Calculated properties

* Ge₄VW (1 1 0) surface (P4/mmm), 9.3 Å thick: DFT-r2SCAN magnetic moment 0.28 μB per atom
* MgNY₃ (101̄0) surface (R3̄c), 7.9 Å thick: DFT-PBEsol near-Fermi-level density of states (DOS, window half-width ≈ 0.2 eV) 0.979 states/eV per atom
* Ni₄Pd₂Pt (R3m): DFT-r2SCAN near-Fermi-level density of states (DOS, window half-width ≈ 0.4 eV) 0.860 states/eV per atom, degree of spin polarisation around EF -62.79 %, maximum atom-resolved spin moment 0.990 μ_B
* BeGePAs (Cc), neutral Ge-on-As antisite, 40-atom cell, from the pure elements: PET-OMAD-S (machine-learned potential) E_form 0.97 eV
* AlNiRu₂Ti₂ (P3m1): DFT-r2SCAN length of lattice vector a 4.243 Å, cell parameter along the c axis 5.250 Å
* BaGa₂Mg₅ (1 0 0) surface (Immm), 11.2 Å thick: HSE12 (remark: doubtful: it includes the strain energy of another functional's geometry) specific surface energy 0.83 J/m2
* Cr₂InS₄ (I4₁/amd), Cr-site vanadium, 1 in every 8 substituted: DFT-r2SCAN length of lattice vector a 7.349 Å, cell parameter along the c axis 10.35 Å, avg. dopant–NN distance (6 neighbors) 2.491 Å, volume change per atom -0.125 %
* Al₂CTa₃ (P4₁32), Al-site Cd, 1 in every 8 substituted: DFT-r2SCAN ΔE_sub 1.11 eV